Calculated properties

crystal  space group  method  remark  result
Cs2TeO3  P321  DFT-HSE06  -  calculated least direct gap 4.87 eV
1T-platinum(IV) sulfide  -  DFT-HSE06  -  calculated least direct gap 1.40 eV
Nd2 Pb1 Se8 Si2  Cc  DFT-HSE06  4f levels left out  calculated least direct gap 2.63 eV; calculated band gap with spin-orbit coupling 2.21 eV
Al2 O7 Sn2  C2/c  DFT-HSE06  -  calculated least direct gap 3.99 eV; calculated band gap with spin-orbit coupling 4.00 eV
Au3 Bi4 Sm3  I-43d  DFT-HSE06  4f levels left out  calculated least direct gap 0.83 eV
PrGa3(BO3)4  R32  DFT-HSE06  4f levels left out  calculated least direct gap 6.77 eV
Br5 In1 Sn2  I4/mcm  r²SCAN+rVV10  -  calculated least direct gap 2.43 eV
Ga3 N3 O1 Zn1  P1  DFT-HSE06  -  calculated least direct gap 2.61 eV; calculated band gap with spin-orbit coupling 2.61 eV
O4 Sn1 Zr1  P2/c  DFT-HSE06  -  calculated least direct gap 5.47 eV; calculated band gap with spin-orbit coupling 5.30 eV
double perovskite La2MnTiO6  -  DFT-HSE06  -  calculated least direct gap 3.09 eV
Ba1 O10 Si3 Y2  P2_1/m  PBE0  -  calculated least direct gap 7.43 eV; density 4.26 g/cm³; energy above competing phases -5 meV/atom
As1 Cd1 P1 Si1  I2_12_12_1  DFT-HSE06  -  calculated least direct gap 1.85 eV
calcium zirconium borate  R-3  DFT-r2SCAN  -  calculated least direct gap 5.04 eV
As4 K2 Si1 Zn3  Ibam  DFT-HSE06  -  calculated least direct gap 1.14 eV
Al2 Hg1 S4  I-4  DFT-r2SCAN  -  calculated least direct gap 2.62 eV
Li2 Nb1 O6 Ta1  R3  DFT-HSE06  -  calculated least direct gap 5.22 eV; calculated band gap with spin-orbit coupling 5.10 eV; density 6.06 g/cm³; energy above competing phases 2 meV/atom